DFT results

With r²SCAN ΔSCF on HSE06 geometries, we obtain for a Hf atom (bonded to 5 O at 1.90 to 2.19 Å; 2.1 Å from the defect's centre; 1.7 Å into the monoclinic HfO2 from the interface) at an O vacancy (charge 0; 3.5 Å into the monoclinic HfO2 from the interface) in a stack of monoclinic HfO2(001) on amorphous SiO2 (remark: atoms' shifts narrowly missed their lab check; one small model of the interface; the frozen core made Hf's shifts 21% too large in test molecules) a Hf 4f XPS chemical shift from the mean line inside the monoclinic HfO2 layer of the defect-free stack of -1.10 eV.